First-principles data

optB88-vdW//rev-vdW-DF2 run on AlBrCl2 adsorbed on an aluminum-terminated γ-TiAl(110) slab (remark: the same calculation in rev-vdW-DF2 missed its lab check on binding energies) finished: harmonic Gibbs free energy of adsorption at 10 Pa and 200 °C = -0.72 eV, harmonic Gibbs free energy of adsorption at 10 Pa and 300 °C = -0.45 eV, harmonic Gibbs free energy of adsorption at 10 Pa and 400 °C = -0.19 eV
r²SCAN+rVV10//rev-vdW-DF2 run on CH3 adsorbed on Ru(10-11) (remark: the same calculation in rev-vdW-DF2 missed its lab check on binding energies) finished: harmonic Gibbs free energy of adsorption at 10 Pa and 200 °C = -1.45 eV, harmonic Gibbs free energy of adsorption at 10 Pa and 300 °C = -1.20 eV, harmonic Gibbs free energy of adsorption at 10 Pa and 400 °C = -0.96 eV
optB88-vdW//rev-vdW-DF2 run on HCN on Ir(111) (remark: the same calculation in rev-vdW-DF2 missed its lab check on binding energies) finished: harmonic Gibbs free energy of adsorption at 10 Pa and 200 °C = -0.02 eV, harmonic Gibbs free energy of adsorption at 10 Pa and 300 °C = 0.23 eV, harmonic Gibbs free energy of adsorption at 10 Pa and 400 °C = 0.49 eV
r²SCAN+rVV10//rev-vdW-DF2 run on CH3NCH2 on the mixed aluminum/nickel-terminated NiAl (110) surface (remark: the same calculation in rev-vdW-DF2 missed its lab check on binding energies) finished: harmonic Gibbs free energy of adsorption at 10 Pa and 200 °C = 0.06 eV, harmonic Gibbs free energy of adsorption at 10 Pa and 300 °C = 0.34 eV, harmonic Gibbs free energy of adsorption at 10 Pa and 400 °C = 0.61 eV
RPBE//rev-vdW-DF2 run on cyclo[C(CHCH2)CHCHCHCHCH] adsorbed on Mo(321) (remark: the same calculation in rev-vdW-DF2 missed its lab check on binding energies) finished: harmonic Gibbs free energy of adsorption at 10 Pa and 200 °C = -0.49 eV, harmonic Gibbs free energy of adsorption at 10 Pa and 300 °C = -0.17 eV, harmonic Gibbs free energy of adsorption at 10 Pa and 400 °C = 0.14 eV
r²SCAN+rVV10//rev-vdW-DF2 run on SiClF3 adsorbed on Si-terminated PtSi(011) (axes b < a < c) (remark: the same calculation in rev-vdW-DF2 missed its lab check on binding energies) finished: harmonic Gibbs free energy of adsorption at 10 Pa and 200 °C = 0.84 eV, harmonic Gibbs free energy of adsorption at 10 Pa and 300 °C = 1.06 eV, harmonic Gibbs free energy of adsorption at 10 Pa and 400 °C = 1.29 eV
rev-vdW-DF2 run on Ni(iPr-amd)2 adsorbed on Ni/Si-terminated NiSi(111), iPr-amd: N,N'-diisopropylacetamidinate (remark: this method missed its lab check on binding energies) finished: harmonic Gibbs free energy of adsorption at 10 Pa and 200 °C = -1.82 eV, harmonic Gibbs free energy of adsorption at 10 Pa and 300 °C = -1.45 eV, harmonic Gibbs free energy of adsorption at 10 Pa and 400 °C = -1.09 eV
rev-vdW-DF2 run on C2H4 on the mixed aluminum/cobalt-terminated CoAl (110) surface (remark: this method missed its lab check on binding energies) finished: harmonic Gibbs free energy of adsorption at 10 Pa and 200 °C = -0.16 eV, harmonic Gibbs free energy of adsorption at 10 Pa and 300 °C = 0.09 eV, harmonic Gibbs free energy of adsorption at 10 Pa and 400 °C = 0.35 eV
optB88-vdW//rev-vdW-DF2 run on SiBr2Cl2 adsorbed on Si-terminated HfSi(210) (axes b < c < a) (remark: the same calculation in rev-vdW-DF2 missed its lab check on binding energies) finished: harmonic Gibbs free energy of adsorption at 10 Pa and 200 °C = 0.37 eV, harmonic Gibbs free energy of adsorption at 10 Pa and 300 °C = 0.63 eV, harmonic Gibbs free energy of adsorption at 10 Pa and 400 °C = 0.88 eV
optB88-vdW//rev-vdW-DF2 run on SiClF3 adsorbed on Si-terminated ZrSi2(021) (axes c < a < b) (remark: the same calculation in rev-vdW-DF2 missed its lab check on binding energies) finished: harmonic Gibbs free energy of adsorption at 10 Pa and 200 °C = 0.83 eV, harmonic Gibbs free energy of adsorption at 10 Pa and 300 °C = 1.05 eV, harmonic Gibbs free energy of adsorption at 10 Pa and 400 °C = 1.28 eV
RPBE//rev-vdW-DF2 run on HN(CH3)2 adsorbed on Si-terminated tetragonal WSi2(112) (remark: the same calculation in rev-vdW-DF2 missed its lab check on binding energies) finished: harmonic Gibbs free energy of adsorption at 10 Pa and 200 °C = 0.61 eV, harmonic Gibbs free energy of adsorption at 10 Pa and 300 °C = 0.86 eV, harmonic Gibbs free energy of adsorption at 10 Pa and 400 °C = 1.12 eV
optB88-vdW//rev-vdW-DF2 run on Al(CH3CH(CH2)CH3)Cl2 fragment on the aluminum-terminated Al3Ti(110) surface (remark: the same calculation in rev-vdW-DF2 missed its lab check on binding energies) finished: harmonic Gibbs free energy of adsorption at 10 Pa and 200 °C = -0.55 eV, harmonic Gibbs free energy of adsorption at 10 Pa and 300 °C = -0.27 eV, harmonic Gibbs free energy of adsorption at 10 Pa and 400 °C = 0.00 eV